1. S-doped SnO2 (P42/mnm, 2.08% of O sites substituted, 1.1×10²¹ cm⁻³), periodic array of neutral dopants, at the undoped r2SCAN lattice, site symmetry m, no spin-orbit coupling: LAK on r2SCAN geometries (remark: not checked against measurements; another form is close in energy, and other methods may prefer it) number of free charge carriers in the host bands per impurity atom 0.00
2. gaseous pentacarbonyliron (Fe(CO)5), O atom (bonded to C; the higher in binding energy of 2 such; one of 2 alike), free molecule: PBEsol ΔSCF on r2SCAN+rVV10 geometries O 1s XPS binding energy on the vacuum scale with single-line experimental calibration 540.33 eV, shift in O 1s core ionisation energy relative to oxygen attached to 2 H in H2O gas 0.43 eV
3. amorphous Ga-Zn oxide (Ga:Zn = 1:1), Zn atom (bonded to 4 O; 3.97 Å from the defect) at an O vacancy (charge 0; the missing O was bonded to 1 Ga and 2 Zn; nearest metals Ga at 1.4 Å, Zn at 1.6 Å, Zn at 2.2 Å, Ga at 3.1 Å and Ga at 3.5 Å): r2SCAN meta-GGA (remark: not checked against measurements; a learned potential made the glass; with the core hole its sign may differ) initial-state Zn 1s binding energy relative to the average for zinc in the defect-free film -0.08 eV, initial-state ΔBE(Zn 1s) vs. the same atom without the defect 0.26 eV
4. In2O3 (Ia-3) with W on 6.25% of the In sites (1.9×10²¹ cm⁻³), periodic array of neutral dopants, site beside 6 O, at the undoped r2SCAN lattice, site symmetry 2, no spin-orbit coupling: HSE06 on r2SCAN geometries (remark: not checked against measurements) calculated bandgap of the undoped material 2.587 eV
5. surface reaction CH3OH* → CH2OH* + H* on the Al-terminated γ-TiAl(110) surface: harmonic transition-state theory on rev-vdW-DF2 (remark: this method missed its lab check on barriers) log₁₀ of the forward rate constant kf (s⁻¹) at 200 °C -3.5, log₁₀ of the forward rate constant kf (s⁻¹) at 300 °C -0.9, log₁₀ of the forward rate constant kf (s⁻¹) at 400 °C 1.0, log₁₀(k_−1/s⁻¹), reverse step, per site with θ = 1 for each reacting adsorbate, T = 300 °C -0.5, log10 of the reaction probability per gas-surface collision at 300 °C -11.0
6. reaction CN* → C* + N* on Si-terminated TiSi(210) (axes b < c < a): harmonic transition-state theory on rev-vdW-DF2 (remark: this method missed its lab check on barriers) log₁₀ of the forward rate constant kf (s⁻¹) at 200 °C -3.3, log₁₀ of the forward rate constant kf (s⁻¹) at 300 °C -0.5, log₁₀ of the forward rate constant kf (s⁻¹) at 400 °C 1.5
7. amorphous phase of In-Ga-Zn-O with 1:1:4 cation stoichiometry, O atom (bonded to 4 Zn; 3.11 Å from the defect) at an O vacancy (charge 0; the missing O was bonded to 1 Ga and 3 Zn; nearest metals Zn at 1.5 Å, Ga at 1.6 Å, Zn at 2.2 Å, Zn at 2.6 Å and Zn at 2.8 Å): r2SCAN meta-GGA (remark: such values missed their lab check; a learned potential made the glass; includes a lasting rearrangement of the glass) electric quadrupole coupling constant C_Q of the O-17 nucleus 2.75 MHz, η (EFG) 0.26
8. gaseous MoO(NEtMe), name: (ethylmethylamido)oxomolybdenum: ωB97M-V//ωB97X-D3(BJ) (remark: not checked against measurements) IP_ad 7.05 eV
9. SiCl3F on Si-terminated MnP-type RhSi(011), axes b < a < c: RPBE//rev-vdW-DF2 (remark: the same calculation in rev-vdW-DF2 missed its lab check) Ead (negative = bound) 0.27 eV, E_f (vs. HF(g), SiH4(g), HCl(g), H2(g)) -2.95 eV
10. non-crystalline Al2O3 with 7.2 surface OH groups per square nanometer, reaction OH* + Si(nBu)(OH)3 → C4H11O3Si* + H2O (Si(nBu)(OH)3 = butyltrihydroxysilane), lateral cell area 1.11 nm², under 10 Pa of gas: transition-state theory on optB88-vdW//r2SCAN+rVV10 (remark: r2SCAN+rVV10 missed its lab check on sticking probabilities; one patch of a glass that a learned potential made; the slab has a lower form; with estimated vibrations) base-10 logarithm of the per-site net rate in s⁻¹ at 150 °C, assuming no competing reactions -1.4, base-10 logarithm of the per-site net rate in s⁻¹ at 250 °C, assuming no competing reactions 2.1, base-10 logarithm of the per-site net rate in s⁻¹ at 350 °C, assuming no competing reactions 3.6, base-10 logarithm of the per-site net rate in s⁻¹ at 450 °C, assuming no competing reactions 3.2
11. tungstenite (S2W) [P6_3/mmc], Rh_W: DD-RSH-CAM shortest Rh–S separation, defect charge +1 2.28 Å, off-center displacement of Rh (charge state +1) 0.38 Å, shortest Rh–S separation, defect charge 0 2.27 Å, off-center displacement of Rh (charge state 0) 0.49 Å, shortest Rh–S separation, defect charge -1 2.28 Å, off-center displacement of Rh (charge state -1) 0.55 Å
12. a-In-Zn-O (cation ratio In:Zn = 5:1), O atom (bonded to 4 In; 3.73 Å from the defect) at interstitial H (charge -1; as a hydroxyl; nearest metals Zn at 2.1 Å, In at 2.5 Å, In at 2.5 Å, In at 2.6 Å and In at 3.2 Å): LAK on r2SCAN geometries (remark: such values missed their lab check; a learned potential made the glass; it may ionize in a larger cell; metals trap two of the electrons, and in HSE06 such forms are almost never as stable as charge +1) electric quadrupole coupling constant C_Q of the O-17 nucleus 1.18 MHz
13. CH3C(O)O(a) → CH3CO(a) + O(a) on the Rh(111) facet: harmonic transition-state theory on r2SCAN+rVV10//rev-vdW-DF2 (remark: the same calculation in rev-vdW-DF2 missed its lab check on barriers; the slab's lower magnetic state isn't used) log₁₀ of the forward rate constant kf (s⁻¹) at 200 °C 0.7, log₁₀ of the forward rate constant kf (s⁻¹) at 300 °C 2.7, log₁₀ of the forward rate constant kf (s⁻¹) at 400 °C 4.1, log₁₀(k_−1/s⁻¹), reverse step, per site with θ = 1 for each reacting adsorbate, T = 300 °C 4.3
14. Si-O bond breaking by F⁻(aq) in SiO2 modeled as a Si(OSiH3)2(OH)-OSiH3 cluster, extra explicit waters: 3, etchant: 1 M, mechanism: associative: ωB97M-V/C-PCM//B3LYP-D4 (remark: this method missed its lab check) Gibbs free energy of the reactant complex relative to the separated reactants at 25 °C 19.9 kJ mol⁻¹, ΔG_TS1 relative to the sum of the isolated reactants (Si–F bond making, T = 25 °C) 34.2 kJ mol⁻¹, Gibbs energy of the addition intermediate at 25 °C measured from the isolated reactants 19.7 kJ mol⁻¹, Gibbs free energy change ΔG on going from the separated reactants to the second TS (Si–O scission) at 25 °C 66.9 kJ mol⁻¹, relative free energy of the product complex (PC) at 25 °C, with the sum of the isolated reactants set to zero 30.3 kJ mol⁻¹
15. ferroelectric LiTaO3 [R3c], interstitial Ti: HSE06 hybrid DFT (remark: a lower state may be missing; the guest may have taken a host atom's site; less sure for a partly filled d or f shell; the host's gap is unsure; this method missed its lab check) trap level Et − Ev (4+/3+) 3.67 eV, trap depth Ec − Et (4+/3+) 1.82 eV, trap level Et − Ev (+/0) 5.20 eV, donor ionization energy (+/0) 0.29 eV
16. gas-phase dissociation Hf(tBu)Cl3 → Hf(tBu)Cl2 + Cl: ωB97M-V//ωB97X-D3(BJ) (remark: not checked against measurements) bond cleavage energy at 0 K 5.43 eV
17. Nb [Im-3m], O_i: PBEsol + defect scattering theory specific residual resistivity (dilute limit) 4.41 μΩ cm per at.%
18. H* + TiF2* → HF* + TiF* on Si-terminated C54-structured TiSi2(111): rev-vdW-DF2 (remark: this method puts whole depositions too far uphill) ΔE_rxn (species adsorbed separately) 1.21 eV
19. wurtzite ZnO with Ca on 4.17% of the cation sites, stress-free, one quasi-random Zn46Ca2O48 cell: HSE06 hybrid DFT (remark: not checked against measurements) static relative permittivity εr normal to c at constant strain 8.10, low-frequency dielectric constant for E ∥ c, clamped cell 9.10
20. fcc Rh(111) / Mo-terminated A15 Mo3Al(001) junction, layers listed bottom to top, 15:4 commensurate supercell, up to 2.1% strain, close-packed directions misaligned by 14° between successive crystals: r2SCAN + Landauer transport (remark: this method missed its lab check on sharp joins of pure metals; an idealized interface; it has moments that may be an artifact) resistance-area product 1.79 fΩ m², average probability that an electron coming from the lower Rh is reflected 84.5 %, R̄ for electrons incident from the upper Mo3Al 37.2 %, ballistic Landauer conductance per unit area 0.3397 ×10¹⁵ S/m²
21. R3m-phase InGaZnO4 doped on the Ga site at Nb/(Nb + Ga) = 25 at.% (3.1×10²¹ Nb atoms/cm³), periodically doped crystal, Ga and Zn segregated by layer, neutral dopants in a Cs configuration, cell held at the pristine r2SCAN size and shape, no spin-orbit interaction: TASK on r2SCAN geometries (remark: not checked against measurements; another form is close in energy, and other methods may prefer it; its carriers are neither clearly free nor bound) atom-projected weight of Nb at the conduction band edge EC 3.5 %, spin splitting at the bottom of the conduction band (E_minority − E_majority) 0.282 eV
22. Cu [Fm-3m], He_i migration, at 1 bar He, assuming a dilute solution and no compound formation: PBEsol + harmonic transition-state theory on rescaled r2SCAN geometries and vibrations (remark: not checked against measurements; rough, as the barrier is comparable to kT) common logarithm of the permeability coefficient in atoms per metre per second at 100 °C -41.1, common logarithm of the permeability coefficient in atoms per metre per second at 400 °C -15.4, common logarithm of the permeability coefficient in atoms per metre per second at 800 °C -3.4
23. trigonal Te [P3_121], C_Te: HSE06 hybrid DFT (remark: an unsure finite-size correction; a charge may not be stable; spin-orbit coupling matters here, and is left out; this method missed its lab check) acceptor ionization energy (0/-) 0.23 eV, trap depth Ec − Et (0/-) 0.49 eV, trap level Et − Ev (-/2-) 0.35 eV, trap depth Ec − Et (-/2-) 0.37 eV
24. β-N4Si3 [P6_3/m], C_N–C_N, charge -1, spin 1/2, on the N site with 3 Si at a mean 1.73 Å and the N site with 3 Si at a mean 1.73 Å, about C3h symmetry, nucleus: Si with 3 N at 1.74 to 1.76 Å and 1 C at 1.78 Å, 1.78 Å from the atom with the most spin, mean of 6 alike: DD-PBE0 on HSE06 geometries (remark: this charge is never the stable one) Voronoi spin population of the atom 0.013 electrons